Computed values

Task: estimate the HSE06 on r2SCAN geometries result for a Zn atom (neighbours O at 1.86, 1.92, 2.06 and 2.08 Å; nearest metal Ga at 2.83 Å; 4.13 Å from the defect) at interstitial H (charge 0; as H on metal; nearest metals In at 2.0 Å, Ga at 2.1 Å, Ga at 2.7 Å, Ga at 2.7 Å and In at 2.8 Å) in InGaZnO4 (amorphous, quench rate = 3 K/ps) (remark: a learned potential made the glass; the structure isn't a minimum in HSE06; this form is never the stable one in HSE06).
Answer: s-channel spin population in the atom's projector augmented-wave sphere 0.000 electrons, l = 1 projected spin population in the atom's PAW augmentation sphere 0.002 electrons and atomic d spin population ρ_d within the PAW radius 0.003 electrons